Simulation summary

According to G0W0@ωB97X-D3(BJ)//ωB97X-D3(BJ), gaseous VCl (name: vanadium monochloride) (remark: not checked against measurements) has a binding energy of occupied level 1 (counted from the highest, with levels of like energy grouped) of 7.3 eV, a binding energy of occupied level 2 (counted from the highest, with levels of like energy grouped) of 8.3 eV, a binding energy of occupied level 3 (counted from the highest, with levels of like energy grouped) of 8.4 eV, a binding energy of occupied level 4 (counted from the highest, with levels of like energy grouped) of 8.7 eV, a binding energy of occupied level 5 (counted from the highest, with levels of like energy grouped) of 10.8 eV and a binding energy of occupied level 6 (counted from the highest, with levels of like energy grouped) of 11.1 eV.
According to G0W0@ωB97X-D3(BJ)//ωB97X-D3(BJ), gaseous CH2FI (name: fluoroiodomethane) has a binding energy of occupied level 1 (counted from the highest, with levels of like energy grouped) of 10.1 eV, a binding energy of occupied level 2 (counted from the highest, with levels of like energy grouped) of 12.2 eV, a binding energy of occupied level 3 (counted from the highest, with levels of like energy grouped) of 14.1 eV, a binding energy of occupied level 4 (counted from the highest, with levels of like energy grouped) of 16.5 eV, a binding energy of occupied level 5 (counted from the highest, with levels of like energy grouped) of 18.0 eV and a binding energy of occupied level 6 (counted from the highest, with levels of like energy grouped) of 18.0 eV.
According to G0W0@ωB97X-D3(BJ)//ωB97X-D3(BJ), gaseous SiH(NH2)3 (name: triaminosilane) has a binding energy of occupied level 1 (counted from the highest, with levels of like energy grouped) of 9.5 eV, a binding energy of occupied level 2 (counted from the highest, with levels of like energy grouped) of 9.9 eV, a binding energy of occupied level 3 (counted from the highest, with levels of like energy grouped) of 10.7 eV, a binding energy of occupied level 4 (counted from the highest, with levels of like energy grouped) of 12.6 eV, a binding energy of occupied level 5 (counted from the highest, with levels of like energy grouped) of 13.9 eV and a binding energy of occupied level 6 (counted from the highest, with levels of like energy grouped) of 14.4 eV.
At the G0W0@ωB97X-D3(BJ)//ωB97X-D3(BJ) level, gaseous SeH(NEtMe) (name: (ethylmethylamido)hydridoselenium) shows a binding energy of occupied level 1 (counted from the highest, with levels of like energy grouped) of 8.9 eV, a binding energy of occupied level 2 (counted from the highest, with levels of like energy grouped) of 9.2 eV, a binding energy of occupied level 3 (counted from the highest, with levels of like energy grouped) of 11.6 eV, a binding energy of occupied level 4 (counted from the highest, with levels of like energy grouped) of 12.8 eV, a binding energy of occupied level 5 (counted from the highest, with levels of like energy grouped) of 12.9 eV and a binding energy of occupied level 6 (counted from the highest, with levels of like energy grouped) of 13.3 eV.
At the G0W0@ωB97X-D3(BJ)//ωB97X-D3(BJ) level, gaseous IrO2(OH) (name: hydroxodioxoiridium) (remark: not checked against measurements) shows a binding energy of occupied level 1 (counted from the highest, with levels of like energy grouped) of 10.6 eV, a binding energy of occupied level 2 (counted from the highest, with levels of like energy grouped) of 11.1 eV, a binding energy of occupied level 3 (counted from the highest, with levels of like energy grouped) of 12.6 eV, a binding energy of occupied level 4 (counted from the highest, with levels of like energy grouped) of 13.1 eV, a binding energy of occupied level 5 (counted from the highest, with levels of like energy grouped) of 13.8 eV and a binding energy of occupied level 6 (counted from the highest, with levels of like energy grouped) of 15.0 eV.
According to G0W0@ωB97X-D3(BJ)//ωB97X-D3(BJ), gaseous BMe2(CH2Ph) (name: (benzyl)dimethylborane) has a binding energy of occupied level 1 (counted from the highest, with levels of like energy grouped) of 8.6 eV, a binding energy of occupied level 2 (counted from the highest, with levels of like energy grouped) of 9.1 eV, a binding energy of occupied level 3 (counted from the highest, with levels of like energy grouped) of 11.1 eV, a binding energy of occupied level 4 (counted from the highest, with levels of like energy grouped) of 11.9 eV, a binding energy of occupied level 5 (counted from the highest, with levels of like energy grouped) of 12.2 eV and a binding energy of occupied level 6 (counted from the highest, with levels of like energy grouped) of 12.5 eV.
At the G0W0@ωB97X-D3(BJ)//ωB97X-D3(BJ) level, gaseous ZnEt(OEt) (name: ethoxo(ethyl)zinc) shows a binding energy of occupied level 1 (counted from the highest, with levels of like energy grouped) of 9.6 eV.
At the G0W0@ωB97X-D3(BJ)//ωB97X-D3(BJ) level, gaseous SeEtCl (name: chloro(ethyl)selenium) shows a binding energy of occupied level 1 (counted from the highest, with levels of like energy grouped) of 8.8 eV, a binding energy of occupied level 2 (counted from the highest, with levels of like energy grouped) of 11.0 eV, a binding energy of occupied level 3 (counted from the highest, with levels of like energy grouped) of 12.3 eV, a binding energy of occupied level 4 (counted from the highest, with levels of like energy grouped) of 12.6 eV, a binding energy of occupied level 5 (counted from the highest, with levels of like energy grouped) of 13.1 eV and a binding energy of occupied level 6 (counted from the highest, with levels of like energy grouped) of 13.6 eV.
According to G0W0@ωB97X-D3(BJ)//ωB97X-D3(BJ), gaseous Ti(OMe)4 (name: tetramethoxotitanium) (remark: not checked against measurements) has a binding energy of occupied level 1 (counted from the highest, with levels of like energy grouped) of 10.1 eV, a binding energy of occupied level 2 (counted from the highest, with levels of like energy grouped) of 10.9 eV, a binding energy of occupied level 3 (counted from the highest, with levels of like energy grouped) of 11.3 eV, a binding energy of occupied level 4 (counted from the highest, with levels of like energy grouped) of 15.0 eV, a binding energy of occupied level 5 (counted from the highest, with levels of like energy grouped) of 15.3 eV and a binding energy of occupied level 6 (counted from the highest, with levels of like energy grouped) of 15.3 eV.
According to G0W0@ωB97X-D3(BJ)//ωB97X-D3(BJ), gaseous Ru(EtCp)(CO) (name: carbonyl(ethylcyclopentadienyl)ruthenium) (remark: not checked against measurements) has a binding energy of occupied level 1 (counted from the highest, with levels of like energy grouped) of 6.4 eV, a binding energy of occupied level 2 (counted from the highest, with levels of like energy grouped) of 7.1 eV, a binding energy of occupied level 3 (counted from the highest, with levels of like energy grouped) of 7.5 eV, a binding energy of occupied level 4 (counted from the highest, with levels of like energy grouped) of 7.7 eV, a binding energy of occupied level 5 (counted from the highest, with levels of like energy grouped) of 8.2 eV and a binding energy of occupied level 6 (counted from the highest, with levels of like energy grouped) of 8.5 eV.
According to G0W0@ωB97X-D3(BJ)//ωB97X-D3(BJ), gaseous Te(OH)2 (name: dihydroxotellurium) has a binding energy of occupied level 1 (counted from the highest, with levels of like energy grouped) of 8.4 eV.
According to G0W0@ωB97X-D3(BJ)//ωB97X-D3(BJ), gaseous NiHCl (name: chlorohydridonickel) (remark: not checked against measurements) has a binding energy of occupied level 1 (counted from the highest, with levels of like energy grouped) of 11.2 eV, a binding energy of occupied level 2 (counted from the highest, with levels of like energy grouped) of 11.3 eV, a binding energy of occupied level 3 (counted from the highest, with levels of like energy grouped) of 11.4 eV, a binding energy of occupied level 4 (counted from the highest, with levels of like energy grouped) of 11.7 eV, a binding energy of occupied level 5 (counted from the highest, with levels of like energy grouped) of 11.8 eV and a binding energy of occupied level 6 (counted from the highest, with levels of like energy grouped) of 12.3 eV.
At the G0W0@ωB97X-D3(BJ)//ωB97X-D3(BJ) level, gaseous IrCp(SMe2) (name: (cyclopentadienyl)(dimethyl sulfide)iridium) (remark: not checked against measurements; a ground state's spin is unsure) shows a binding energy of occupied level 1 (counted from the highest, with levels of like energy grouped) of 6.0 eV, a binding energy of occupied level 2 (counted from the highest, with levels of like energy grouped) of 7.0 eV, a binding energy of occupied level 3 (counted from the highest, with levels of like energy grouped) of 7.1 eV, a binding energy of occupied level 4 (counted from the highest, with levels of like energy grouped) of 7.5 eV, a binding energy of occupied level 5 (counted from the highest, with levels of like energy grouped) of 9.0 eV and a binding energy of occupied level 6 (counted from the highest, with levels of like energy grouped) of 9.8 eV.
At the G0W0@ωB97X-D3(BJ)//ωB97X-D3(BJ) level, gaseous RhMeCl (name: chloro(methyl)rhodium) (remark: not checked against measurements) shows a binding energy of occupied level 1 (counted from the highest, with levels of like energy grouped) of 9.0 eV, a binding energy of occupied level 2 (counted from the highest, with levels of like energy grouped) of 9.2 eV, a binding energy of occupied level 3 (counted from the highest, with levels of like energy grouped) of 9.3 eV, a binding energy of occupied level 4 (counted from the highest, with levels of like energy grouped) of 9.4 eV, a binding energy of occupied level 5 (counted from the highest, with levels of like energy grouped) of 9.9 eV and a binding energy of occupied level 6 (counted from the highest, with levels of like energy grouped) of 9.9 eV.
According to G0W0@ωB97X-D3(BJ)//ωB97X-D3(BJ), gaseous BH(NMe2) (name: (dimethylamido)hydridoboron) (remark: not checked against measurements) has a binding energy of occupied level 1 (counted from the highest, with levels of like energy grouped) of 7.8 eV, a binding energy of occupied level 2 (counted from the highest, with levels of like energy grouped) of 10.1 eV, a binding energy of occupied level 3 (counted from the highest, with levels of like energy grouped) of 13.1 eV, a binding energy of occupied level 4 (counted from the highest, with levels of like energy grouped) of 13.4 eV, a binding energy of occupied level 5 (counted from the highest, with levels of like energy grouped) of 13.7 eV and a binding energy of occupied level 6 (counted from the highest, with levels of like energy grouped) of 14.4 eV.
At the G0W0@ωB97X-D3(BJ)//ωB97X-D3(BJ) level, gaseous BCl(OH)2 (name: chlorodihydroxyborane) shows a binding energy of occupied level 1 (counted from the highest, with levels of like energy grouped) of 12.3 eV, a binding energy of occupied level 2 (counted from the highest, with levels of like energy grouped) of 12.8 eV, a binding energy of occupied level 3 (counted from the highest, with levels of like energy grouped) of 13.3 eV, a binding energy of occupied level 4 (counted from the highest, with levels of like energy grouped) of 15.0 eV, a binding energy of occupied level 5 (counted from the highest, with levels of like energy grouped) of 15.3 eV and a binding energy of occupied level 6 (counted from the highest, with levels of like energy grouped) of 16.7 eV.